Computed values

Q: What does r²SCAN give for Zr5O2 (C2/c)?
A: The average volume per atom is 17.1 Å³/atom.

Task: estimate the r²SCAN result for orthorhombic Y$_2$RuIrGe$_2$ (No. 26).
Answer: average volume per atom 18.7 Å³/atom

Q: What does r²SCAN+rVV10 give for BaCuScTe3 (P21/m)?
A: The average volume per atom is 30.2 Å³/atom.

Task: estimate the r²SCAN result for monoclinic Ta$_4$V$_2$Ga$_3$C$_3$ (No. 15).
Answer: average volume per atom 13.4 Å³/atom

Task: estimate the r²SCAN+rVV10 result for hexagonal Y$_6$RuTe$_2$ (No. 189).
Answer: average volume per atom 26.6 Å³/atom

Q: What does r²SCAN give for tetragonal HfIr$_2$Zn (No. 123)?
A: The average volume per atom is 15.3 Å³/atom.

Q: What does r²SCAN+rVV10 give for trigonal Zr$_2$PI$_2$ (No. 164)?
A: The average volume per atom is 26.6 Å³/atom.

Q: What does r²SCAN+rVV10 give for Rb3Y3PuTe8 (R-3m)?
A: The average volume per atom is 38.9 Å³/atom.

Q: What does r²SCAN give for monoclinic La$_2$Y$_3$Pd$_2$ (No. 12)?
A: The average volume per atom is 28.6 Å³/atom.

Task: estimate the r²SCAN+rVV10 result for monoclinic C$_{17}$H$_{14}$AgClN$_2$O$_5$ (No. 11).
Answer: average volume per atom 10.5 Å³/atom

Task: estimate the r²SCAN result for hexagonal SrZr$_6$O$_2$F$_{22}$ (No. 186).
Answer: average volume per atom 11.8 Å³/atom

Q: What does r²SCAN+rVV10 give for orthorhombic CoSbSe$_3$ (No. 62)?
A: The average volume per atom is 21.3 Å³/atom.

Q: What does r²SCAN give for orthorhombic RhPSe (No. 29)?
A: The average volume per atom is 16.5 Å³/atom.

Q: What does r²SCAN+rVV10 give for rhombohedral ZnInAsTe (No. 160)?
A: The average volume per atom is 28.2 Å³/atom.

Q: What does r²SCAN+rVV10 give for NaInPaCl6 (P-31c)?
A: The average volume per atom is 31.3 Å³/atom.

Q: What does r²SCAN give for orthorhombic EuMgF$_4$ (No. 63)?
A: The average volume per atom is 13.4 Å³/atom.